At the r2SCAN level, Os₈Y₃B₆ (No. 69) shows an electronic DOS at the Fermi energy of 0.63 per eV per atom. According to r2SCAN, Zr4In2CP (P-3m1) has an electronic DOS at the Fermi energy of 0.43 per eV per atom. According to r2SCAN, Hf2V3Mo (R-3m) has an electronic DOS at the Fermi energy of 1.30 per eV per atom. According to r2SCAN, TiNiSi-type NiMnGe has an electronic DOS at the Fermi energy of 0.45 per eV per atom. At the r2SCAN level, SnAu₂Ba (No. 166) shows an electronic DOS at the Fermi energy of 0.35 per eV per atom. According to r2SCAN, In₈AuMg₂ (No. 123) has an electronic DOS at the Fermi energy of 0.41 per eV per atom. At the r2SCAN level, CaZr2Rh3 (P4/mmm) shows an electronic DOS at the Fermi energy of 0.52 per eV per atom. At the r2SCAN level, CeNi2Si2 (I4/mmm) shows an electronic DOS at the Fermi energy of 0.74 per eV per atom. According to r2SCAN, Ga₂Ag₃Sr₂ (No. 63) has an electronic DOS at the Fermi energy of 0.41 per eV per atom. At the r2SCAN level, Sn₄Ag (No. 125) shows an electronic DOS at the Fermi energy of 0.49 per eV per atom. According to r2SCAN, CaY2In3 (P4/mmm) has an electronic DOS at the Fermi energy of 0.57 per eV per atom. At the r2SCAN level, Pd2GaAl2 (P-3m1) shows an electronic DOS at the Fermi energy of 0.22 per eV per atom. According to r2SCAN, InIr₆Ti₅ (No. 65) has an electronic DOS at the Fermi energy of 0.57 per eV per atom. According to r2SCAN, Co₄UB (No. 191) has an electronic DOS at the Fermi energy of 1.02 per eV per atom. According to r2SCAN, Rh₆NbTi₅ (No. 71) has an electronic DOS at the Fermi energy of 0.51 per eV per atom. At the r2SCAN level, ordered Zr₀.₅Ti₀.₅Sb (No. 4) shows an electronic DOS at the Fermi energy of 0.49 per eV per atom. According to r2SCAN, W₃Ta₁₃ (No. 38) has an electronic DOS at the Fermi energy of 1.05 per eV per atom. At the r2SCAN level, Al₃Au₄Sc (No. 166) shows an electronic DOS at the Fermi energy of 0.39 per eV per atom. At the r2SCAN level, La₁₀Ge₄N₃ (No. 139) shows an electronic DOS at the Fermi energy of 0.60 per eV per atom. At the r2SCAN level, ScTi5Zn6 (C2/m) shows an electronic DOS at the Fermi energy of 0.32 per eV per atom. At the r2SCAN level, Pt₉V₂Nb (No. 123) shows an electronic DOS at the Fermi energy of 0.54 per eV per atom. At the r2SCAN level, Al₂Cu₂Ni (No. 15) shows an electronic DOS at the Fermi energy of 0.33 per eV per atom. At the r2SCAN level, EuCrPoO6 (P-31c) shows an electronic DOS at the Fermi energy of 0.29 per eV per atom. At the r2SCAN level, Sc4SbS3 (P63/mmc) shows an electronic DOS at the Fermi energy of 0.55 per eV per atom.